amorphous InGaZnO₄ with 6.9 OH/nm², reaction O-H* + HfCl4 → O-HfCl3* + HCl (first ligand exchange), 1.16 nm² simulation cell by RPBE//r2SCAN+rVV10 (remark: r2SCAN+rVV10 missed its lab check on barriers; a more strongly bound state lies off this path; one patch of a glass that a learned potential made) → Ea (relative to the adsorbed state) 0.90 eV, overall energy barrier including desorption (largest rise from any state to a later one) 0.90 eV
bare Ru(0001) surface, C atom (in C13H17HfO; bonded to 3 H and C; C-C 1.47 Å) of reacted Hf(MeCp)2Me(OMe) (split into C13H17HfO (on Ru) and CH3 (on Ru)), surface coverage 0.63 nm⁻² by RPBE ΔSCF on r2SCAN+rVV10 geometries (remark: its lab check passed, but had no case like this; other products may be lower) → C 1s core-level binding energy (CLBE, Fermi-level reference, aligned to one measured peak) 284.71 eV
carbon interstitial at the asymmetric Σ33 grain boundary (2̄ 1̄3 5)/(3̄ 3̄ 2) in body-centered cubic molybdenum, 33.6° misorientation, number 48 of 76 candidate sites, most stable first, ranked by a machine-learned force field, solute areal density 0.72 nm⁻² by PBEsol (remark: not checked against measurements) → solute energy relative to that at its most favourable site in bulk Mo (negative values indicate a segregation tendency) -0.65 eV
two H sitting in one O vacancy of amorphous In-Ga-Zn oxide having In:Ga:Zn = 4:1:1 by HISS (remark: a learned potential made the glass; not checked against measurements; in r2SCAN it would probably ionise first at some sites) → σ of the lowest single-hop Em over sites (H transfer from metal to metal, charge 0) 0.30 eV
methylated amorphous SiO2 (a model of SiOCH), with 2.8 Si-CH3 and 1.4 OH per nm², reaction [C2H3O2]* + Ru(cymene)(chd) → [C2H3O2]Ru(cymene)* + chd (Ru(cymene)(chd) = (1,3-cyclohexadiene)(p-cymene)ruthenium) at a full inhibitor layer of acetic acid (bound by AcOH + OH* → C2H3O2* + H2O; 0.7 per nm²), 1.45 nm² cell, gas at 10 Pa by transition-state theory on ωB97M-V//r2SCAN+rVV10 (remark: not checked against measurements; from a constrained structure, not a true saddle; one patch of a glass that a learned potential made; the constraint may raise the top; the slab may have a lower form; the true top may be higher; with estimated vibrations) → log10(r_net / s⁻¹) per site at 150 °C, competing reactions neglected -35.4, log10(r_net / s⁻¹) per site at 250 °C, competing reactions neglected -29.3, log10(r_net / s⁻¹) per site at 350 °C, competing reactions neglected -25.1
cubic yttrium oxide (space group Ia3̄, #206), point defect Hᵢ, charge 0, spin 1/2, about C3 symmetry, nucleus: O with 4 Y at 2.26 to 2.32 Å and 1 H at 2.51 Å, 2.51 Å from the atom with the most spin, mean of 3 alike by DD-PBE0 on HSE06 geometries (remark: this charge is never the stable one) → ¹⁷O Fermi contact term -13.4 MHz, ¹⁷O dipolar hyperfine coupling T (A∥ = a_iso + 2T) -8.49 MHz, eQV_zz/h at the ¹⁷O nucleus -1.00 MHz, N↑ − N↓ in the atom's Voronoi cell 0.047 electrons
nickel monoaluminide (NiAl) (space group Pm3̄m, #221), point defect Mg_Al by PBEsol on r2SCAN geometries (remark: not checked against measurements) → defect formation energy of dissolved Mg, chemical potentials fixed by bulk Mg and bulk Al 1.01 eV
A-lanthanum oxide, Fᵢ migration, path: the lowest for long-range travel within one plane, charge -1 by PBEsol (remark: not checked against measurements) → lowest eigenvalue of the saddle-point elastic dipole tensor relative to the orientation-averaged ground state (positive for lattice expansion) 5.0 eV, ΔP2 (ΔP1 ≤ ΔP2 ≤ ΔP3), principal values of the saddle-point elastic dipole minus the orientation-averaged ground-state dipole, positive = expansive 10.6 eV, maximum eigenvalue of the elastic dipole difference P_saddle − ⟨Pgs⟩, with ⟨ ⟩ the average over orientations (positive = expansive) 20.9 eV
amorphous In-Ga-Zn oxide (In:Ga:Zn = 1:2:1), O atom (neighbours Zn at 2.06 Å (which has 4 O), Zn at 2.06 Å (4 O), In at 2.17 Å (5 O), In at 2.19 Å (5 O); 2.94 Å from the defect) at an O vacancy holding one H (charge 0; as H on metal; the missing O was bonded to 3 In and 1 Ga; nearest metals Ga at 2.2 Å, In at 2.4 Å, In at 2.5 Å, In at 2.6 Å and Zn at 3.1 Å) by HSE06 on r2SCAN geometries (remark: not checked against measurements; a learned potential made the glass; it may ionize in a larger cell; this form is never the stable one in HSE06) → isotropic hyperfine interaction constant of the ¹⁷O nucleus -110 MHz, ¹⁷O HFC tensor principal value of least magnitude -94.0 MHz, ¹⁷O hyperfine tensor eigenvalue of second-largest magnitude -94.0 MHz, principal value of A(¹⁷O) with the largest magnitude -141 MHz
gas-phase ion-pair formation e⁻ + ScH(NHMe)2 → Sc(NHMe)2⁺ + H⁻ + e⁻ by r2SCAN-D4//ωB97X-D3(BJ) (remark: not checked against measurements) → thermochemical threshold at 0 K 7.78 eV
diamond-cubic germanium, point defect Pd_Ge by DD-RSH-CAM (remark: a further charge may be stable; a charge may not be stable; this method missed its lab check) → lowest stable charge state q -2 e
sinoite (disilicon dinitride oxide), point defect Pb_Si by r2SCAN with HSE06 band edges (remark: a charge may not be stable; a further charge may be stable; the carriers may be the host's own) → lowest stable charge state q -4 e
gaseous WH2Cl, name: chlorodihydridotungsten by ωB97M-V without VV10//ωB97X-D3(BJ) (remark: not checked against measurements) → static isotropic electronic polarizability α_iso 9.20 Å³
4L-WSe₂ (AbA BcB CaC AcA), stacking listed bottom to top, anions in uppercase by rev-vdW-DF2 with spin-orbit coupling (remark: not checked against measurements) → mean electrostatic potential at the atomic positions in layer 2 referenced to that in layer 1 (bottom layer counted first) -42.5 mV, mean electrostatic potential at the atomic positions in layer 3 referenced to that in layer 2 (bottom layer counted first) -52.5 mV, mean electrostatic potential at the atomic positions in layer 4 referenced to that in layer 3 (bottom layer counted first) -10.7 mV
SiHI3 adsorbed on Ni/Si-terminated NiSi(111) by detailed balance with unit sticking on optB88-vdW//rev-vdW-DF2 (remark: the same calculation in rev-vdW-DF2 missed its lab check on binding energies) → base-10 logarithm of the desorption rate constant in s⁻¹ at 200 °C 8.3, base-10 logarithm of the desorption rate constant in s⁻¹ at 300 °C 9.7, base-10 logarithm of the desorption rate constant in s⁻¹ at 400 °C 10.7
gaseous Ru(CO)3(N2)⁻, doublet, anion of: tricarbonyl(dinitrogen)ruthenium by ωB97X-D3(BJ) → maximum Hirshfeld spin population on a single CO ligand 0.21, Hirshfeld spin population on the dinitrogen ligand 0.23
GaN(0001), with OH on three in four of the top Ga atoms and H2O on the rest, after adsorbing 1.0 HCl per nm², 1.05 nm² cell by r2SCAN+rVV10 (remark: the polar slab has an unscreened field; the starting surface has a lower form) → number of broken back bonds per cell 0.0
amorphous HfO2 with 6.7 F per nm², reaction Hf* + 4 F* + 3 Hacac(g) → Hf vacancy + HfF(acac)3(g) + 3 HF(g) at a top Hf atom (originally bonded to 5 F and 1 O), 1.19 nm² cell by RPBE//r2SCAN+rVV10 (remark: r2SCAN+rVV10 missed its lab check on which materials etch; one patch of a glass that a learned potential made; the surface is metastable, as it has a lower form) → ΔE_overall per atom removed 2.49 eV
the reactant complex of the gas-phase oxidative addition Ru(CH2CHCHCH2)(CO)2 + SiH2Cl2 → RuH(CH2CHCHCH2)(SiHCl2)(CO)2, singlet by r2SCAN-D4//ωB97X-D3(BJ) (remark: not checked against measurements) → ΔH(298 K) relative to separated reactants -51.8 kJ/mol
Cu(111) with adsorbed SiI by rev-vdW-DF2 → shortest Si–Cu bond length between adsorbate and surface 2.27 Å, length of the Si–I bond in the adsorbed state 2.46 Å
zinc-blende GaAs (space group F-43m), vacancy of Ga next to interstitial H, charge 0, spin 1, about Cs symmetry, nucleus: As with 4 Ga at 2.45 to 2.48 Å, 4.08 Å from the atom with the most spin, mean of 2 alike by PBEsol on HSE06 geometries (remark: the ground state is unsure; not a gapped ground state in this method) → quadrupole coupling constant e²qQ/h of ⁷⁵As 9.18 MHz, N↑ − N↓ in the atom's Voronoi cell 0.039 electrons
gaseous ZrF3(OH2), name: aquatrifluorozirconium by ωB97M-V//ωB97X-D3(BJ) (remark: not checked against measurements) → EA_ad 0.69 eV
gaseous TaF3Cl2, name: dichlorotrifluorotantalum by B2GP-PLYP-D3(BJ)//ωB97X-D3(BJ) (remark: not checked against measurements) → vertical IE 12.66 eV, adiabatic IP 10.96 eV, vertical EA 1.10 eV, EA_ad 1.86 eV, vertical electron detachment energy of the anion 2.47 eV
gas-phase protolysis Rh(C2H4)2(acac) + CH3OH → Rh(C2H4)2(CH3O) + Hacac, Hacac: acetylacetone (enol), acac: acetylacetonate by PW6B95-D3(BJ)//ωB97X-D3(BJ) (remark: the same calculation in ωB97M-V missed its lab check on transition metals' reaction enthalpies) → heat of reaction ΔH at 298 K 129.1 kJ/mol
TiN (space group Fm-3m), coherent twin boundary through the anions on (111) by RPBE on r2SCAN geometries (remark: not checked against measurements) → planar fault energy 597 mJ/m²
non-crystalline In–Ga–Zn oxide with [In]:[Ga]:[Zn] = 1:3:2, O atom (bonded to 1 In and 2 Ga; 3.96 Å from the defect) at an O vacancy holding one H (charge +1; as H on metal; the missing O was bonded to 3 Ga; nearest metals Ga at 1.7 Å, Ga at 1.9 Å, Ga at 2.0 Å, Zn at 3.5 Å and Zn at 3.5 Å) by r2SCAN (remark: such values missed their lab check; a learned potential made the glass) → C_Q(¹⁷O) 5.51 MHz, EFG tensor asymmetry 0.18
loss of O⁻ from gaseous TaO(NH₂)₂⁻ to give Ta(NH₂)₂ by ωB97M-V//ωB97X-D3(BJ) (remark: not checked against measurements) → dissociation energy at 0 K 7.39 eV
V_O with added N near the a-Al₂O₃/a-InGa₃Zn₂O₈ interface, 0.3 Å into the a-InGa₃Zn₂O₈ from interface 1 by HSE06 (remark: one site in one model; a nearby site is lower; a lower state of another sort isn't counted; includes a wider rearrangement of the stack; this method missed its lab check) → +4/+3 trap level above the valence band edge of amorphous InGa₃Zn₂O₈ 1.40 eV, +3/+2 trap level above the valence band edge of amorphous InGa₃Zn₂O₈ 1.76 eV
carbon (C) (space group Fd3̄m, #227), (111) ISF, εxx = εyy = +2% with x and y in the plane, one per 47 Å in a periodic cell by HSE06 on r2SCAN geometries (remark: not checked against measurements; a shift away from the gap comes only from the repetition) → calculated narrowing of the energy gap Eg 0.019 eV, valence-band offset relative to the perfect crystal (positive when the edge is higher) 0.046 eV, CBM shift relative to the perfect crystal 0.028 eV
the reaction 3 Ir(Me-amd)(CO)2(g) + 10 SiH3Cl(g) → Ir3Si5(s) + 3 CH3CHNCH3(g) + 5 SiCl2(g) + 3 HCN(g) + 6 CO(g) + 33/2 H2(g), Me-amd: N,N'-dimethylacetamidinate by rev-vdW-DF2 (remark: this method missed its lab check, putting depositions too far uphill) → electronic energy of reaction 10.01 eV, reaction free energy at 200 °C with each gas at 1 bar -4.16 eV, reaction free energy at 300 °C with each gas at 1 bar -6.73 eV, reaction free energy at 400 °C with each gas at 1 bar -9.31 eV
RP Sr₂TiO₄, coherently strained (001) film, biaxial ε∥ = +0.5%, I4/mmm symmetry by r2SCAN+rVV10 (remark: not checked against measurements) → ECN of Ti 6, largest deviation of Ti from its ideal lattice site 0.00 Å, largest deviation of O from its ideal lattice site 0.04 Å
Zr₅SiSb₃ (space group P6₃/mcm, #193), after r2SCAN structural relaxation by PBEsol + Boltzmann transport with a constant relaxation time (remark: the same calculation in r2SCAN missed its lab check on Hall coefficients for a constant mean free path) → weak-field ordinary Hall coefficient at 295 K with the magnetic field along the a axis -24.7 ×10⁻¹⁰ m³/C, normal Hall coefficient at 295 K in a weak magnetic field parallel to c (negative for n-type conduction) -15.1 ×10⁻¹⁰ m³/C, orientationally averaged weak-field ordinary Hall coefficient at 295 K -21.5 ×10⁻¹⁰ m³/C